## the gas-phase reaction GaMe2(OiPr) + NH3 → GaMe(NH2)(OiPr) + CH4
transition-state theory on ωB97M-V//PBE0-D3(BJ) results
remark: not checked against measurements; the barrier from the reactants' complex may be much higher
log10(k′/s⁻¹), with k′ the pseudo-first-order rate constant at 100 Pa co-reactant and 200 °C: -8.2
log10(k′/s⁻¹), with k′ the pseudo-first-order rate constant at 100 Pa co-reactant and 300 °C: -6.4
log10(k′/s⁻¹), with k′ the pseudo-first-order rate constant at 100 Pa co-reactant and 400 °C: -5.1

## gas-phase reaction TeCl2 + NH3 → TeCl(NH2) + HCl
transition-state theory on r2SCAN-D4//PBE0-D3(BJ) results
remark: not checked against measurements; the saddle lies below the separated products; the barrier from the reactants' complex may be much higher
log10(k′/s⁻¹), with k′ the pseudo-first-order rate constant at 100 Pa co-reactant and 200 °C: 1.4
log10(k′/s⁻¹), with k′ the pseudo-first-order rate constant at 100 Pa co-reactant and 300 °C: 1.5
log10(k′/s⁻¹), with k′ the pseudo-first-order rate constant at 100 Pa co-reactant and 400 °C: 1.6

## gas-phase reaction SiH2Br2 + H2O → SiHBr2(OH) + H2
transition-state theory on CCSD(T)//PBE0-D3(BJ) results
remark: not checked against measurements; the barrier from the reactants' complex may be much higher
log10(k′/s⁻¹), with k′ the pseudo-first-order rate constant at 100 Pa co-reactant and 200 °C: -13.3
log10(k′/s⁻¹), with k′ the pseudo-first-order rate constant at 100 Pa co-reactant and 300 °C: -10.5
log10(k′/s⁻¹), with k′ the pseudo-first-order rate constant at 100 Pa co-reactant and 400 °C: -8.5

## gas-phase reaction MoCl6 + H2O → MoCl5(OH) + HCl
transition-state theory on CCSD(T)//PBE0-D3(BJ) results
remark: not checked against measurements; the barrier from the reactants' complex may be much higher
log10(k′/s⁻¹), with k′ the pseudo-first-order rate constant at 100 Pa co-reactant and 200 °C: -5.0
log10(k′/s⁻¹), with k′ the pseudo-first-order rate constant at 100 Pa co-reactant and 300 °C: -3.5
log10(k′/s⁻¹), with k′ the pseudo-first-order rate constant at 100 Pa co-reactant and 400 °C: -2.4

## gas-phase reaction Mo(OtBu)6 + H2O → Mo(OH)(OtBu)5 + tBuOH
transition-state theory on r2SCAN-D4//PBE0-D3(BJ) results
remark: not checked against measurements; the barrier from the reactants' complex may be much higher
log10(k′/s⁻¹), with k′ the pseudo-first-order rate constant at 100 Pa co-reactant and 200 °C: -15.7
log10(k′/s⁻¹), with k′ the pseudo-first-order rate constant at 100 Pa co-reactant and 300 °C: -12.7
log10(k′/s⁻¹), with k′ the pseudo-first-order rate constant at 100 Pa co-reactant and 400 °C: -10.6

## gas-phase reaction Ir(thd)(C2H4)2 + H2 → IrH(C2H4)2 + Hthd, thd: 2,2,6,6-tetramethyl-3,5-heptanedionato
transition-state theory on ωB97M(2)//PBE0-D3(BJ) results
remark: not checked against measurements; the saddle lies below the separated products; oxidative addition wasn't searched
log10(k′/s⁻¹), with k′ the pseudo-first-order rate constant at 100 Pa co-reactant and 200 °C: -9.6
log10(k′/s⁻¹), with k′ the pseudo-first-order rate constant at 100 Pa co-reactant and 300 °C: -7.1
log10(k′/s⁻¹), with k′ the pseudo-first-order rate constant at 100 Pa co-reactant and 400 °C: -5.4

## the gas-phase reaction InMe2Cl + HF → InMeFCl + CH4
transition-state theory on ωB97M-V//PBE0-D3(BJ) results
remark: not checked against measurements; the barrier from the reactants' complex may be much higher
log10(k′/s⁻¹), with k′ the pseudo-first-order rate constant at 100 Pa co-reactant and 200 °C: 0.1
log10(k′/s⁻¹), with k′ the pseudo-first-order rate constant at 100 Pa co-reactant and 300 °C: 0.7
log10(k′/s⁻¹), with k′ the pseudo-first-order rate constant at 100 Pa co-reactant and 400 °C: 1.1

## gas-phase reaction PMe3 + NH3 → PMe2(NH2) + CH4
transition-state theory on ωB97M(2)//PBE0-D3(BJ) results
remark: not checked against measurements; the barrier from the reactants' complex may be much higher
log10(k′/s⁻¹), with k′ the pseudo-first-order rate constant at 100 Pa co-reactant and 200 °C: -29.0
log10(k′/s⁻¹), with k′ the pseudo-first-order rate constant at 100 Pa co-reactant and 300 °C: -23.4
log10(k′/s⁻¹), with k′ the pseudo-first-order rate constant at 100 Pa co-reactant and 400 °C: -19.3